DFT results

[r2SCAN+U] VSi2O6 (Pbca): magnetization M = 0.11 Bohr magnetons per atom